Simulation summary

crystal	symmetry	functional	result
TlMnCl₃	No. 62	r2SCAN+U+rVV10	mean on site force constant (Tl) 28 N/m; mean on site force constant (Mn) 86 N/m; mean on site force constant (Cl) 57 N/m
Ca₉In₃O₂	No. 12	r²SCAN	mean on site force constant (Ca) 68 N/m; mean on site force constant (In) 49 N/m; mean on site force constant (O) 89 N/m
Sr₅Sb₃	No. 193	r2SCAN+rVV10	mean on site force constant (Sr) 57 N/m; mean on site force constant (Sb) 70 N/m
YZnPO	No. 166	r²SCAN	mean on site force constant (Y) 181 N/m; mean on site force constant (Zn) 103 N/m; mean on site force constant (P) 162 N/m; mean on site force constant (O) 149 N/m